Calculated properties

## TaMoReS6 (space group #8), two-dimensional (2D) nanosheet, 2 layers
rev-vdW-DF2 results
cleavage energy E_cl: 0.4 J/m²